First-principles data

r2SCAN gives In (I4/mmm) (body-centred tetragonal structure, in tension along [001], other stresses relaxed) (remark: in r2SCAN the structure is unstable, or nearly so, even before it's strained) a transverse strain (perpendicular to the load and to [100], at 15% tensile strain) of -4.6 %, a transverse strain (perpendicular to the load and to [100], at 17.5% tensile strain) of -5.1 %, a transverse strain (perpendicular to the load and to [100], at 20% tensile strain) of -5.5 %, a transverse strain (perpendicular to the load and to [100], at 22.5% tensile strain) of -5.8 %, a transverse strain (perpendicular to the load and to [100], at 25% tensile strain) of -6.0 % and a transverse strain (perpendicular to the load and to [100], at 27.5% tensile strain) of -6.2 %.
r2SCAN gives Mo (Im-3m) (under uniaxial compression along [110], all other stress components relaxed) a transverse strain (along [001], at 11% compressive strain) of 4.5 %, a transverse strain (along [001], at 12% compressive strain) of 5.5 %, a transverse strain (along [001], at 13% compressive strain) of 6.7 % and a transverse strain (along [001], at 14% compressive strain) of 8.3 %.
r2SCAN predicts that an ordered substitutional alloy with C occupying 1/32 of the Si sites in Si (Fd-3m) (electrically neutral I-43m cell of Si31C, tensile test along [111], fully relaxed apart from the imposed strain) has a transverse strain (along [1-10], at 12.8% tensile strain) of -1.4 %.
r2SCAN gives Al (Fm-3m) (under a constant hydrostatic pressure of 4 GPa, in tension along [111], other stresses relaxed, stress and strain counted from the hydrostatic state) (remark: past the first instability in r2SCAN) a transverse strain (along [1-10], at 32.5% tensile strain) of -3.8 %.
r2SCAN predicts that an ordered substitutional alloy with B occupying 1/6 of the Al sites in AlN (P6_3mc) (wurtzite-type, uncharged Al5BN6 cell in space group P31m, [0001] tensile loading with all other stresses relaxed to zero) (remark: past the peak, where the crystal may have given way) has a transverse strain (perpendicular to the load and to [2-1-10], at 9.1% tensile strain) of -1.3 %.
r2SCAN gives LiNbO3 (R3c) (LiNbO3 prototype, [2-1-10] compression, all other stresses zero) a transverse strain (along [01-10], at 0.8% compressive strain) of 0.2 %, a transverse strain (along [01-10], at 2% compressive strain) of 0.5 %, a transverse strain (along [01-10], at 4% compressive strain) of 1.1 %, a transverse strain (along [01-10], at 6% compressive strain) of 1.8 %, a transverse strain (along [01-10], at 8% compressive strain) of 2.6 % and a transverse strain (along [01-10], at 10% compressive strain) of 3.6 %.
r2SCAN gives TaN (P-6m2) (structure type WC, [0001] tensile test with a constant 2 GPa equal triaxial tensile prestress, otherwise relaxed, stress and strain zeroed after prestressing) (remark: past the first instability in r2SCAN) a transverse strain (along [2-1-10], at 32.5% tensile strain) of -1.7 %, a transverse strain (along [2-1-10], at 35% tensile strain) of -1.7 % and a transverse strain (along [2-1-10], at 37.5% tensile strain) of -1.8 %.
r2SCAN gives TiN (Fm-3m) (constant hydrostatic P = 8 GPa, tension ∥ [111], other σij relaxed, σ and ε referenced to the state under P alone) (remark: past the first instability in r2SCAN) a transverse strain (along [1-10], at 35% tensile strain) of -4.6 %, a transverse strain (along [1-10], at 37.5% tensile strain) of -4.7 %, a transverse strain (along [1-10], at 40% tensile strain) of -4.8 %, a transverse strain (along [1-10], at 42.5% tensile strain) of -5.1 %, a transverse strain (along [1-10], at 45% tensile strain) of -5.4 % and a transverse strain (along [1-10], at 47.5% tensile strain) of -6.0 %.
r2SCAN predicts that ZrO2 (P4_2/nmc) (tetragonal structure, in tension along [001], other stresses relaxed) (remark: past the first instability in r2SCAN) has a transverse strain (perpendicular to the load and to [100], at 20% tensile strain) of -1.3 % and a transverse strain (perpendicular to the load and to [100], at 22.5% tensile strain) of -1.4 %.
r2SCAN gives InP (F-43m) (under a constant hydrostatic tension of 2 GPa, in tension along [100], other stresses relaxed, stress and strain counted from the hydrostatic state) a transverse strain (along [010], at 30% tensile strain) of -5.3 %, a transverse strain (along [010], at 32.5% tensile strain) of -5.7 %, a transverse strain (along [010], at 35% tensile strain) of -6.1 %, a transverse strain (along [010], at 37.5% tensile strain) of -6.5 % and a transverse strain (along [010], at 40% tensile strain) of -7.2 %.
r2SCAN gives GaAs (F-43m) (tensile axis ∥ [110], all other σij = 0) a transverse strain (along [001], at 1% tensile strain) of -0.4 %, a transverse strain (along [001], at 2.5% tensile strain) of -1.1 %, a transverse strain (along [001], at 5% tensile strain) of -2.2 %, a transverse strain (along [001], at 7.5% tensile strain) of -3.3 %, a transverse strain (along [001], at 10% tensile strain) of -4.5 % and a transverse strain (along [001], at 12.5% tensile strain) of -5.7 %.
r2SCAN predicts that WSi2 (I4/mmm) (C11b crystal, compressed along [100], cell otherwise free to relax) (remark: past the first instability in r2SCAN) has a transverse strain (perpendicular to the load and to [010], at 12% compressive strain) of 2.5 %, a transverse strain (perpendicular to the load and to [010], at 14% compressive strain) of 3.3 % and a transverse strain (perpendicular to the load and to [010], at 14.5% compressive strain) of 3.5 %.